DFT results

With r2SCAN meta-GGA, we obtain for tetragonal CuReO₄ [I-4, no. 82] (species: H2O) an exothermicity of the H₂O uptake reaction of 0.68 eV per molecule and a first-step gravimetric H₂O capacity of 11.5 %.
With r2SCAN meta-GGA, we obtain for LuHf2N2 [R-3m] (species: H2O) an exothermicity of the H₂O uptake reaction of 5.72 eV per molecule and a first-step gravimetric H₂O capacity of 0.8 %.
With r2SCAN meta-GGA, we obtain for rhombohedral U₄ZrC₃ [R-3m, no. 166] (species: H2O) an exothermicity of the H₂O uptake reaction of 4.12 eV per molecule and a first-step gravimetric H₂O capacity of 0.7 %.
With r²SCAN+D4, we obtain for triclinic B₄H₄S₆ [P-1, no. 2] (species: H2O) an exothermicity of the H₂O uptake reaction of 1.42 eV per molecule and a first-step gravimetric H₂O capacity of 22.6 %.